DFT results

When O at a vacancy trap site in Ta (space group Im-3m) (vacancies in thermal equilibrium, H<sub>2</sub>O and H<sub>2</sub> partial pressures of 1 bar each, neglecting compound formation) is calculated with RPBE on rescaled r2SCAN geometries (remark: not checked against measurements), the log10 of the solubility in O atoms per host atom (100 °C) is -13.1, the log10 of the solubility in O atoms per host atom (400 °C) is -7.9 and the log10 of the solubility in O atoms per host atom (800 °C) is -5.2. We ran PBEsol on rescaled r2SCAN geometries on an O interstitial defect (O<sub>i</sub>) in Al<sub>3</sub>Ni<sub>2</sub> (space group P-3m1) (1 bar O<sub>2</sub> atmosphere, in the absence of compound formation) (remark: not checked against measurements; beyond the dilute limit, so only a formal value) and found that its log10 of the solubility in O atoms per host atom (100 °C) is 29.7, its log10 of the solubility in O atoms per host atom (400 °C) is 14.7 and its log10 of the solubility in O atoms per host atom (800 °C) is 7.8. When an O interstitial defect (O<sub>i</sub>) in Ni (space group Fm-3m) (FM order, P_O<sub>2</sub> = 1 bar, formation of compound phases not considered) is calculated with r2SCAN on rescaled RPBE geometries (remark: the same calculation in RPBE missed its lab check on heats of solution; this functional tends to overestimate metals' moments), the log10 of the solubility in O atoms per host atom (100 °C) is -13.6, the log10 of the solubility in O atoms per host atom (400 °C) is -9.6 and the log10 of the solubility in O atoms per host atom (800 °C) is -7.7. We ran DFT-r2SCAN on an O interstitial defect (O<sub>i</sub>) in Al<sub>3</sub>Ti (space group I4/mmm) (in equilibrium with H<sub>2</sub>O and H<sub>2</sub> at 1 bar each, compound phases excluded) (remark: not checked against measurements) and found that its log10 of the solubility in O atoms per host atom (100 °C) is -2.3.